## RbBiSTe (R3m)
PBEsol results
min. optical phonon freq. at Γ (imag. as negative): 54.61 1/cm
orientationally averaged electronic relative permittivity εr,∞: 9.841
n_avg (long-wavelength limit, mean over directions): 3.137

## SrInClBr2 (P21/m)
HSE06 results
calculated Eg: 3.67 eV